Calculated properties

formula	space group	system	method	remark	result
gaseous Mn(OH)(Me-amd)	-	name: (N,N'-dimethylacetamidinato)(hydroxo)manganese	binary-encounter-Bethe (BEB) theory on Hartree-Fock orbitals with an ωB97M-V threshold	not checked against measurements; its ionization threshold is unsure	total cross section for ionization by electron impact at 50 eV 16.9 Å²; total cross section for ionization by electron impact at 70 eV 18.4 Å²; total cross section for ionization by electron impact at 100 eV 18.5 Å²; total cross section for ionization by electron impact at 200 eV 15.4 Å²; total cross section for ionization by electron impact at 500 eV 9.42 Å²; total cross section for ionization by electron impact at 1000 eV 5.82 Å²
amorphous Al2O3 with a surface fluorine density of 7.2 nm⁻²	-	C atom (bonded to H, 2 C and Pt, and to Al of the surface) of intact adsorbed Pt(MeCp)Me3, coverage 0.90 per nm²	PBEsol ΔSCF on r²SCAN+rVV10 geometries	not checked against measurements; one small patch, and a learned potential made the glass; the surface is metastable, as it has a lower form	core-level C 1s binding-energy shift (relative to C bonded to H, 2 C and Pt in gaseous Pt(MeCp)Me3, 1.43, 1.43 and 2.33 Å from its heavy neighbours) 0.75 eV
amorphous Ga-Zn oxide (Ga:Zn = 1:1)	-	O atom (bonded to 1 Ga and 3 Zn; 3.26 Å from the defect) at interstitial H (charge +1; as a hydroxyl; nearest metals Ga at 2.4 Å, Zn at 2.4 Å, Ga at 3.0 Å, Zn at 3.1 Å and Zn at 3.5 Å)	r2SCAN meta-GGA	such values missed their lab check; a learned potential made the glass; the sign means little, as η is near 1	NQCC C_Q for ¹⁷O -2.65 MHz; asymmetry parameter η of the electric field gradient tensor 0.99
gaseous NbCl5(AsH3)	-	name: (arsine)pentachloroniobium	binary-encounter-Bethe (BEB) theory on G0W0 levels//ωB97X-D3(BJ)	not checked against measurements	total cross section for ionization by electron impact at 100 eV 25.9 Å²; total cross section for ionization by electron impact at 200 eV 19.8 Å²; total cross section for ionization by electron impact at 500 eV 11.2 Å²; total cross section for ionization by electron impact at 1000 eV 6.72 Å²
Cu	Fm-3m	adsorbed atomic Si on the (111) surface, unreconstructed, with the B step (close-packed, with a triangular microfacet), on the vicinal (332) surface with terraces 11.7 Å wide, one Si per 7.6 Å of step, with Si in the terrace's middle, in an hcp hollow, bonded to 3 Cu of the terrace	DFT (PBEsol)	not checked against measurements	energy relative to the most stable terrace site 0.04 eV
gaseous Ga(NH2)(NHtBu)2⁺	-	doublet, cation of: amidobis(tert-butylamido)gallium	ωB97X-D3(BJ)	-	lowest Hirshfeld spin population on one tert-butylamido ligand 0.01; highest Hirshfeld spin population on one tert-butylamido ligand 0.96
ScAl	Pm-3m	vacancy-mediated migration of lithium, on Al's site, paired with a vacancy of Al	r2SCAN meta-GGA	not checked against measurements	impurity–vacancy binding energy (positive if attractive) -0.09 eV
Ni(CH3N(CH3)CH2C(CH3)O)(dmap) adsorbed on Al-terminated Ni2Al3(10-11)	-	dmap: 1-dimethylamino-2-propoxide	optB88-vdW//rev-vdW-DF2	the same calculation in rev-vdW-DF2 missed its lab check; a bond is so stretched that an adsorbate may be little more than its pieces	E_f [Ni(s)/CH4(g)/H2O(g)/NH3(g)/H2(g) references] 4.59 eV